DFT results

NiCr2TiO6 [R3] | Hartree-Fock | computed max. energy gap near EF: 14.31 eV | computed HOMO-LUMO gap: 14.31 eV
Au [Fm-3m] | v2-sregTM | near-Fermi-level density of states (DOS, window half-width ≈ 0.4 eV): 0.285 states/eV per atom
In2AlP3 [Cmc21], (110) surface, 11.9 Å film | hybrid DFT (HSE06) | surface energy γ: 0.66 J/m^2
Mo2SeTe3 [#10], As_Se defect, substitution level 1/4 | DFT (r2SCAN) (remark: doubtful: it includes the strain energy of another functional's geometry) | substitutional energy: 1.36 eV
FeIr7 [#139], Pt_Fe defect, substitution level 1/4 | PET-OMat-S (machine-learned potential) | substitutional energy: 0.48 eV
BeCd3Se2Te2 [#35] | hybrid DFT (HSE06) | density ρ: 5.540 g cm⁻³ | mean nearest-neighbour distance: 2.485 angstrom | unit-cell edge length a: 8.575 angstrom | unit cell dimension b: 8.723 angstrom | length of lattice vector c: 6.087 angstrom | mean nearest-neighbour distance of Se: 2.278 angstrom
MoSi2W [#99], neutral Mo_W defect, 32-atom host supercell | OFR2 | near-Fermi-level density of states (DOS, window half-width ≈ 0.4 eV): 0.334 states/eV per atom
Fe3Ni4Pt [#47] | DFT (r2SCAN) | unit-cell edge length a: 2.589 angstrom | unit cell dimension b: 5.093 angstrom | length of lattice vector c: 7.146 angstrom
AlO3V [#11], (100) surface plane, 9.8 Å thick film | DFT-PBEsol (remark: not the ground state) | magnetization M: 0.40 Bohr magnetons per atom
AlGaK4Li2P4 [#23] | hybrid DFT (HSE06) (remark: doubtful: it includes the strain energy of another functional's geometry) | formation energy from the elements: -0.66 eV per atom
AlInSb2 [#160], (11-20) surface plane, 4.5 Å thick film | DFT (r2SCAN) | EA: 3.70 eV
Ga2Ge4Ir4Sr [#121], (001) surface plane, 4.5 Å thick film | SevenNet-0 (machine-learned potential) | surface energy γ: 0.88 J/m^2
BaZn2AlSn [I4mm] | DFT-PBEsol | near-Fermi-level density of states (DOS, window half-width ≈ 0.2 eV): 0.340 states/eV per atom | G_VRH: 25.39 GPa | polycrystalline Young's modulus (Hill): 65.71 GPa | elastic tensor component C11: 92.54 GPa | elastic tensor component C12: 24.40 GPa | elastic tensor component C13: 39.88 GPa
N8Nb3Ta4Zr [#156] | MS2 | formation energy from the elements: -1.19 eV per atom
Hf3PtSe8 [C2/m], sheet, 2 layers | r²SCAN+D3(BJ) | ionisation energy: 5.64 eV
CuHg2InSe4 [#8] | MACE-MPA-0 (machine-learned potential) | G_VRH: 12.88 GPa | polycrystalline Young's modulus (Hill): 34.90 GPa | Poisson's ratio νH in the Hill approximation: 0.355 | vL (polycrystal): 2.942 km s⁻¹ | S-wave velocity of the polycrystalline material: 1.396 km s⁻¹ | θD from the mean sound velocity: 153.8 K
S2Se3TeZn6 [#1] | hybrid DFT (HSE06) | density ρ: 4.959 g cm⁻³ | mean nearest-neighbour distance: 2.408 angstrom | unit-cell edge length a: 6.948 angstrom | unit cell dimension b: 6.960 angstrom | length of lattice vector c: 6.960 angstrom | mean bond length at the Se site for 4-fold coordination: 2.475 angstrom
NbRbS3 [#8], I_S defect (site 3 of 4), substitution level 1/18 | DFT-PBEsol | substitutional energy: 0.24 eV
La6BiSe5 [C2/m], (010) surface, 19.5 Å film | PET-OMAD-S (machine-learned potential) | surface energy γ: 0.72 J/m^2
S2Ta, ultrathin sheet | DFT-PBEsol | near-Fermi-level density of states (DOS, window half-width ≈ 0.4 eV): 0.438 states/eV per atom
CaGaGeRh2 [#107], neutral Vac_Ca defect, 25-atom host supercell | r²SCAN+rVV10 | near-Fermi-level density of states (DOS, window half-width ≈ 0.4 eV): 0.397 states/eV per atom
Ga2In2Mg7 [#12], (100) surface plane, 6.8 Å thick film | WC | near-Fermi-level density of states (DOS, window half-width ≈ 0.2 eV): 0.455 states/eV per atom
AcAsOZn [#129], (101) surface plane, 3.8 Å thick film | hybrid DFT (HSE06) | surface energy γ: 0.66 J/m^2
As3AuCa2Zn2 [#194] | DFT (r2SCAN) | unit-cell edge length a: 4.290 angstrom | length of lattice vector c: 21.86 angstrom
Rb4RhO5 [I4], Cl substituting for O (site 1 of 2), 1 in 15 | hybrid DFT (HSE06) (remark: doubtful) | computed max. energy gap near EF: 0.597 eV
MnAg3S4 [I-42m], (100) surface, 14.0 Å film | DFT-PBEsol | near-Fermi-level density of states (DOS, window half-width ≈ 0.2 eV): 0.255 states/eV per atom | spin polarisation in the vicinity of the Fermi level: 90.98 % | max. atomic spin moment ms: 2.199 μ_B
Fe2MnNi2 [#123], (110) surface plane, 5.2 Å thick film | DFT-PBEsol (remark: doubtful) | surface energy γ: 2.83 J/m^2
Cd3Hg2S6Zn [#1] | Stillinger-Weber (force field) | S-wave velocity of the polycrystalline material: 2.353 km s⁻¹ | θD from the mean sound velocity: 270.8 K
Al4As3In8P6Sb3 [#8] | DFT-PBEsol | cell volume per atom: 26.4 Å³ per atom
Nb5Se4 [#87], Zr_Nb defect (12-fold site), substitution level 1/15 | r²SCAN+SOC | near-Fermi-level density of states (DOS, window half-width ≈ 0.4 eV): 0.527 states/eV per atom
Hf2MoPtSi2 [Pmn21] | OFR2 | near-Fermi-level density of states (DOS, window half-width ≈ 0.4 eV): 0.547 states/eV per atom
Pb5Se4Te [#139], (001) surface plane, 15.4 Å thick film | hybrid DFT (HSE06) | mean nearest-neighbour distance: 2.933 angstrom | film thickness (nucleus to nucleus): 12.45 angstrom | closest atom–atom distance: 2.878 angstrom